TaMoS2Se2 (space group P2/m), sheet, 1 layer | N12 (remark: doubtful) | work function 5.70 eV
(100)-oriented tetragonal Cs2MgSnTe4 surface (space group #121), 4.5 Å film | TASK | ionisation energy 5.38 eV
hexagonal Mg2RhGa (space group #194), Pb_{Ga}, 1 in 8 | HSE06 hybrid DFT (remark: doubtful: it includes the strain energy of another functional's geometry) | substitution energy E_sub 0.92 eV
(010)-oriented orthorhombic LiO3 surface (space group #44), 5.0 Å film | optB88-vdW (remark: doubtful) | work function 6.64 eV